DFT results

| compound | space group | system | theory | remark | result |
|---|---|---|---|---|---|
| Au3V4 | P6/mmm | - | HSE06 | - | enthalpy of formation 0.35 eV atom⁻¹ |
| I3LiV | P6_3/mmc | - | r²SCAN | not the ground state | maximum site-projected spin moment 2.781 μB |
| Au2GeHgTe4 | I-42m | -0.5% uniaxial strain along [100] | PET-MAD-S 1.6 (machine-learned potential) | - | strain energy Es 0.043 meV atom⁻¹; uniaxial stress σ (positive in tension) -0.079 GPa |
| ordered Ge0.375Si0.625 | P-4m2 | - | PBEsol | - | volume 20.9 A^3/atom |